{"formula": "SrScSb", "sg": "P4/nmm", "case": "Mg substituting for Sc, 1 in 8", "xc": "mBEEF", "electronic density of states near the Fermi level (within about 0.4 eV) [states/eV per atom]": 0.919}
{"formula": "Fe₄MnW", "sg": "F-43m", "xc": "PBEsol", "electronic density of states near the Fermi level (within about 0.4 eV) [states/eV per atom]": 1.125, "spin polarization near E_F [%]": -22.25, "highest spin moment of any atom [μB]": 2.967}
{"formula": "GaIr₂Sr₂Ge", "sg": "P4mm", "xc": "OFR2", "electronic density of states near the Fermi level (within about 0.4 eV) [states/eV per atom]": 0.489}
{"formula": "Ta2Se3", "sg": "P21/m", "xc": "optB88-vdW", "electronic density of states near the Fermi level (within about 0.4 eV) [states/eV per atom]": 0.384}
{"formula": "V₂Ti", "sg": "Fd-3m", "xc": "OFR2", "electronic density of states near the Fermi level (within about 0.4 eV) [states/eV per atom]": 2.255}
{"formula": "Al₅InN₃P₃", "sg": "P3m1", "xc": "HSE12+SOC", "electronic density of states near the Fermi level (within about 0.4 eV) [states/eV per atom]": 0.041}
{"formula": "Ni₃PtGe₂", "sg": "P4mm", "case": "gallium-for-germanium substitution (next to 5 Ni and 4 Pt), 25% Ga doping", "xc": "vdW-DF-cx", "electronic density of states near the Fermi level (within about 0.4 eV) [states/eV per atom]": 0.374}
{"formula": "C15 Co₂Zr", "case": "hafnium-for-zirconium substitution, 1-in-8 replacement", "xc": "PBEsol", "electronic density of states near the Fermi level (within about 0.4 eV) [states/eV per atom]": 1.248}
{"formula": "RhMg₂", "sg": "I4/mmm", "xc": "LDA", "electronic density of states near the Fermi level (within about 0.4 eV) [states/eV per atom]": 0.343}
{"formula": "Pt₃Li₄Si", "sg": "R32", "case": "antimony-for-silicon substitution, 1-in-4 replacement", "xc": "rMGGAC", "electronic density of states near the Fermi level (within about 0.4 eV) [states/eV per atom]": 0.262}
{"formula": "MgRuAs", "sg": "Pnma", "xc": "LDA", "electronic density of states near the Fermi level (within about 0.4 eV) [states/eV per atom]": 0.454}
{"formula": "NiCo₃Si₈", "sg": "P4/mmm", "case": "manganese-for-cobalt substitution (site 1 of 2), 1-in-12 replacement", "xc": "r2SCAN+rVV10", "electronic density of states near the Fermi level (within about 0.4 eV) [states/eV per atom]": 0.326}
{"formula": "Sn₆CGe₅", "sg": "P1", "xc": "LDA", "electronic density of states near the Fermi level (within about 0.4 eV) [states/eV per atom]": 0.189}
{"formula": "In₂Au₄ZrHf₃", "sg": "Amm2", "xc": "r2SCAN", "electronic density of states near the Fermi level (within about 0.4 eV) [states/eV per atom]": 0.528, "G_VRH [GPa]": 62.32, "E_VRH [GPa]": 163.3, "ΔE_mix vs. P42/mnm Hf₂Au₂In and P42/mnm Zr₂Au₂In [meV atom⁻¹]": -0.080, "ν (Hill average)": 0.310, "polycrystalline longitudinal elastic wave velocity v_l [km/s]": 4.071}
{"formula": "Ru2O5", "sg": "C2/c", "case": "S substituting for O (site 2 of 3), 1 in 20", "xc": "HSE06", "electronic density of states near the Fermi level (within about 0.4 eV) [states/eV per atom]": 0.385}
{"formula": "PtCa₂Ge₃", "sg": "P6/mmm", "case": "sodium-for-calcium substitution (next to 8 Ge and 4 Pt), 1-in-8 replacement", "xc": "HSEsol", "electronic density of states near the Fermi level (within about 0.4 eV) [states/eV per atom]": 0.223}
{"formula": "Ru₂USi₂", "sg": "C2/m", "case": "zirconium-for-uranium substitution, 1-in-6 replacement", "xc": "HSE06", "electronic density of states near the Fermi level (within about 0.4 eV) [states/eV per atom]": 0.366, "spin polarization near E_F [%]": 0.05, "total magnetization of the cell [μB]": 2.346, "highest spin moment of any atom [μB]": 2.107}
{"formula": "Ta₃Ti₃Ge₄", "sg": "Amm2", "xc": "r2SCAN+rVV10", "electronic density of states near the Fermi level (within about 0.4 eV) [states/eV per atom]": 0.360}
{"formula": "Ir₃MnLa₂P₄", "sg": "P-4m2", "case": "neutral vacant phosphorus site (site 1 of 3), 30-site supercell", "xc": "HSE06", "electronic density of states near the Fermi level (within about 0.4 eV) [states/eV per atom]": 0.330, "spin polarization near E_F [%]": 9.62, "total magnetization of the cell [μB]": 12.45, "highest spin moment of any atom [μB]": 4.084}
{"formula": "AuMgBa", "sg": "P31m", "case": "neutral native magnesium interstitial, 27-site supercell", "xc": "MS1", "electronic density of states near the Fermi level (within about 0.4 eV) [states/eV per atom]": 0.600}
{"formula": "Rh₆MgSiAs₃", "sg": "P-6m2", "case": "neutral vacant arsenic site, 33-site supercell", "xc": "HSE03", "electronic density of states near the Fermi level (within about 0.4 eV) [states/eV per atom]": 0.374}
{"formula": "TiNb₂Hf₄C₇", "sg": "Imm2", "case": "zirconium-for-niobium substitution (site 1 of 2), 1-in-4 replacement", "xc": "MS-PBEl", "electronic density of states near the Fermi level (within about 0.4 eV) [states/eV per atom]": 0.212}
{"formula": "In₃S₄", "sg": "I4₁/amd", "case": "tin-for-indium substitution (6-fold site), 1-in-12 replacement", "xc": "r2SCAN", "electronic density of states near the Fermi level (within about 0.4 eV) [states/eV per atom]": 0.261}
{"formula": "Sr₃Ba₁₁", "sg": "C2/m", "xc": "LDA", "electronic density of states near the Fermi level (within about 0.4 eV) [states/eV per atom]": 1.839}
{"formula": "BiRu₂O₆", "sg": "P-31m", "case": "neutral vacant ruthenium site, 27-site supercell", "xc": "AM05", "electronic density of states near the Fermi level (within about 0.4 eV) [states/eV per atom]": 0.643}
{"formula": "Y2Ir4NiGa3", "sg": "C222", "case": "Ge substituting for Ga (4-fold site), 1 in 9", "xc": "HSE06", "electronic density of states near the Fermi level (within about 0.4 eV) [states/eV per atom]": 0.421}
{"formula": "Ti₇C₂N₅", "sg": "R-3m", "case": "phosphorus-for-nitrogen substitution (site 3 of 3), 5% P doping", "xc": "r2SCAN", "electronic density of states near the Fermi level (within about 0.4 eV) [states/eV per atom]": 0.366}
{"formula": "IrBa₃NaO₆", "sg": "R-3c", "case": "neutral vacant barium site, 44-site supercell", "xc": "PBEsol", "remark": "doubtful: two programs disagree under PBEsol", "electronic density of states near the Fermi level (within about 0.4 eV) [states/eV per atom]": 0.374, "total magnetization of the cell [μB]": 9.999, "highest spin moment of any atom [μB]": 1.070}
{"formula": "GaHf₆Sb₂", "sg": "P-62m", "case": "lead-for-antimony substitution, 1-in-6 replacement", "xc": "HSE06", "electronic density of states near the Fermi level (within about 0.4 eV) [states/eV per atom]": 0.301}
{"formula": "Al₆Ru", "sg": "Cmcm", "case": "lead-for-aluminum substitution (site 3 of 3), 1-in-24 replacement", "xc": "OFR2", "electronic density of states near the Fermi level (within about 0.4 eV) [states/eV per atom]": 0.298}
{"formula": "GaAu₂LaSi", "sg": "P4/nmm", "case": "neutral vacant silicon site, 40-site supercell", "xc": "HSE06", "electronic density of states near the Fermi level (within about 0.4 eV) [states/eV per atom]": 0.332}
{"formula": "Y2Ge3", "sg": "Immm", "xc": "PBEsol", "electronic density of states near the Fermi level (within about 0.4 eV) [states/eV per atom]": 0.369}